Calculated properties

transition-state theory with Eckart tunneling on ωB97M-V//ωB97X-D3(BJ) gives the gas-phase protolysis WH2Cp2 + CH3OH → WH(CH3O)Cp2 + H2 (remark: this method missed its lab check on rates) a log10 of the rate constant in cm³ molecule⁻¹ s⁻¹ (100 °C, high-pressure limit) of -45.6, a log10 of the rate constant in cm³ molecule⁻¹ s⁻¹ (200 °C, high-pressure limit) of -39.1, a log10 of the rate constant in cm³ molecule⁻¹ s⁻¹ (300 °C, high-pressure limit) of -34.7 and a log10 of the rate constant in cm³ molecule⁻¹ s⁻¹ (400 °C, high-pressure limit) of -31.6.

transition-state theory with Eckart tunneling on PBE0-D3(BJ)//ωB97X-D3(BJ) gives gas-phase CH3OH activation by Ir(acac)(CO)2 via oxidative addition to form IrH(CH3O)(acac)(CO)2 (acac: acetylacetonate) (remark: the same calculation in ωB97M-V missed its lab check on rates; may be far slower at low pressure) a log10 of the rate constant in cm³ molecule⁻¹ s⁻¹ (100 °C, high-pressure limit) of -37.3, a log10 of the rate constant in cm³ molecule⁻¹ s⁻¹ (200 °C, high-pressure limit) of -32.5, a log10 of the rate constant in cm³ molecule⁻¹ s⁻¹ (300 °C, high-pressure limit) of -29.3 and a log10 of the rate constant in cm³ molecule⁻¹ s⁻¹ (400 °C, high-pressure limit) of -27.0.

transition-state theory with Eckart tunneling on r²SCAN-D4//ωB97X-D3(BJ) gives the metathesis reaction Rh(CH2CHCH2)(CO)2 + Si2H6 → RhH(CO)2 + CH2CHCH2SiH2SiH3 in the gas phase (remark: not checked against measurements; a lower saddle may exist) a log10 of the rate constant in cm³ molecule⁻¹ s⁻¹ (100 °C, high-pressure limit) of -25.3, a log10 of the rate constant in cm³ molecule⁻¹ s⁻¹ (200 °C, high-pressure limit) of -21.4, a log10 of the rate constant in cm³ molecule⁻¹ s⁻¹ (300 °C, high-pressure limit) of -19.4 and a log10 of the rate constant in cm³ molecule⁻¹ s⁻¹ (400 °C, high-pressure limit) of -18.5.

transition-state theory with Eckart tunneling on ωB97M-V//ωB97X-D3(BJ) predicts that the gas-phase abstraction Ni(tmeda)Cl2 + CH3 → Ni(CH3N(CH3)CH2CHN(CH3)CH3)Cl2 + CH4 (tmeda: tetramethylethylenediamine) (remark: not checked against measurements; spin-contaminated) has a log10 of the rate constant in cm³ molecule⁻¹ s⁻¹ (100 °C, high-pressure limit) of -18.7, a log10 of the rate constant in cm³ molecule⁻¹ s⁻¹ (200 °C, high-pressure limit) of -17.8, a log10 of the rate constant in cm³ molecule⁻¹ s⁻¹ (300 °C, high-pressure limit) of -17.1 and a log10 of the rate constant in cm³ molecule⁻¹ s⁻¹ (400 °C, high-pressure limit) of -16.5.